PBEsol gives In1 Mn7 N2 [P4/mmm, tetragonal] (remark: doubtful) a lattice parameter along the a axis of 3.742 Å, a c of 7.675 Å, a ρ_calc of 8.148 g/cm³ and a mean nearest-neighbor separation of 2.031 Å.